* Hf₄ZrSe₈Te₂ (Cm, No. 8), atomically thin sheet, 2 layers thick: r2SCAN+D3(BJ) electron affinity 5.01 eV
* Ga₂Al₄P₃As₃ (Pm, No. 6), neutral Ga on the Al site (site 1 of 4), relative to the pure elements, supercell of 24 atoms: LDA formation energy 0.40 eV
* B2 RhIn, Si dopant on an In site, substitution level 1/16: GGA-PBEsol density of states within about 0.4 eV of the Fermi level 0.532 states/eV per atom
* indium selenide (In₃Se₂) (Fdd2, No. 43): GGA-PBEsol elastic Debye temperature 168.7 K
* lanthanum rhodium phosphide (LaRh₂P₂) (P4/nmm, No. 129), neutral Rh vacancy (5-fold site), relative to the pure elements, supercell of 40 atoms: rev-vdW-DF2 (remark: doubtful: it includes the strain energy of another functional's geometry) formation energy 2.05 eV
* barium strontium chromium fluoride (BaSr₂CrF₈) (P-1, No. 2): HISS electron effective mass 0.62 electron masses
* barium iridium platinum germanide (Ba₂IrPtGe) (P4/nmm, No. 129): HSE density of states within about 0.4 eV of the Fermi level 0.307 states/eV per atom, shear modulus (Hill average) 21.65 GPa, Young's modulus (Hill average) 56.85 GPa, elastic constant C11 110.2 GPa, elastic constant C12 44.42 GPa, elastic constant C13 27.48 GPa
* Hg₂Zn₅Se₂Te₅ (P1, No. 1), neutral Hg interstitial, calculated in a cell of 28 atoms: HSE computed widest gap near the Fermi level 0.929 eV, computed gap between filled and empty levels 0.929 eV
* zirconium palladium germanide (ZrPdGe) (Pnma, No. 62), (001) surface, thickness t = 15.4 Å: GGA-PBEsol surface energy 2.36 J/m²
* YCo₂Ni₂Sn₆ intermetallic (Fmm2, No. 42): GGA-PBEsol volume 18.6 Å³ per atom
* silver chromium titanium sulfide (AgCrTiS₄) (P2, No. 3), In dopant on a Ti site (site 2 of 2), substitution level 1/4: r2SCAN+rVV10 (remark: doubtful: the moment doesn't fit the electron count, so bands are partly filled on this k-mesh) net spin moment of the cell 11.3 μB, largest spin moment on one atom 2.825 μB
* barium arsenide (Ba₂As) (Pnma, No. 62), neutral Ba vacancy (10-fold site), calculated in a cell of 24 atoms: r2SCAN+SOC density of states within about 0.4 eV of the Fermi level 0.736 states/eV per atom
* Au₃Ag₈ intermetallic (C2/m, No. 12): HISS computed band gap 0.00 eV
* Mo3WO6 (R3): GGA-PBEsol density of states within about 0.4 eV of the Fermi level 0.162 states/eV per atom, energy of mixing from Mo2O3 and W2O3 in the R-3c structure -6.314 meV/atom
* LuCo3 (C2/m), Ir substituting for Co (site 2 of 3), 1 in 27: SevenNet-0 (machine-learned potential) substitution energy -0.53 eV
* Hf2TiCu4Si4 (C2/m), neutral Cu-on-Si antisite (next to 2 Cu, 4 Hf, 1 Si and 2 Ti), 33-atom cell, from the pure elements: PET-OMat-S (machine-learned potential) formation energy 1.36 eV